Simulation summary

Ba2GeO4 in I4/mmm (-1% uniaxial strain along [001]) was studied in hybrid DFT (HSE06), where its computed band gap equals 4.25 eV. Within DSH, lithium orthoniobate (Li₃NbO₄) in No. 139 (at 3 gigapascals) is found to have a computed band gap of 3.40 eV.